Computed values

formula & space group & case & method & remark & specific surface energy [J/m²] \\
\hline
tetragonal Al$_2$ScSi & I$\bar{4}$m2, No. 119 & (100) facet, 9.7 Å slab & optB88-vdW & doubtful: it includes the strain energy of another functional's geometry & 1.26 \\
ScTe2 & Immm & (001) surface, 13.5 Å film & DFT-HSE06 & doubtful: it includes the strain energy of another functional's geometry & 1.32 \\
Ti3AuAl2 & Cmmm & (010) surface, 5.9 Å film & SevenNet-l3i5 (machine-learned potential) & - & 1.45 \\
CsHIF7 & P-1 & (100) surface, 10.2 Å film & DFT-r2SCAN & - & 0.18 \\
tetragonal FeTa$_5$ & P4/mmm, No. 123 & (110) facet, 4.5 Å slab & DFT-HSE06 & doubtful: it includes the strain energy of another functional's geometry & 2.69 \\
cubic AgS$_2$ & Pa$\bar{3}$, No. 205 & (001) facet, 6.1 Å slab & BEEF-vdW & doubtful: it includes the strain energy of another functional's geometry & 0.27 \\
rhombohedral PdSr$_2$Zn & R3m, No. 160 & (11$\bar{2}$0) facet, 8.8 Å slab & DFT-r2SCAN & - & 0.63 \\
Mg2Sc2Zr & I4/mmm & (001) surface, 11.0 Å film & DFT (LDA) & doubtful: it includes the strain energy of another functional's geometry & 0.77 \\
orthorhombic FeZn$_2$ & Cmcm, No. 63 & (001) facet, 6.3 Å slab & r2SCAN+rVV10 & doubtful: it includes the strain energy of another functional's geometry & 1.62 \\
rhombohedral Mg$_2$Se$_4$TeZn$_3$ & R3m, No. 160 & (11$\bar{2}$0) facet, 4.1 Å slab & SOGGA & - & 0.30 \\
trigonal Hf$_2$N$_4$TiZr & P3m1, No. 156 & (11$\bar{2}$0) facet, 6.2 Å slab & DFT-r2SCAN & - & 2.53 \\
NiAgCu2Al6 & Cm & (010) surface, 4.1 Å film & DFT (LDA) & doubtful: it includes the strain energy of another functional's geometry & 1.50 \\
orthorhombic AgNi$_2$Sn & Ama2, No. 40 & (100) facet, 4.4 Å slab & DFT (LDA) & doubtful: it includes the strain energy of another functional's geometry & 1.28 \\
monoclinic LaO$_3$Sc & P2$_1$/m, No. 11 & (001) facet, 12.8 Å slab & DFT-HSE06 & - & 0.64 \\
Ba2Au5Ga & I4mm & (100) surface, 9.8 Å film & DFT-HSE06 & doubtful: it includes the strain energy of another functional's geometry & 0.62 \\
tetragonal Nb$_3$Ni$_2$ & I4/mmm, No. 139 & (110) facet, 4.5 Å slab & DFT-PBEsol & - & 2.25 \\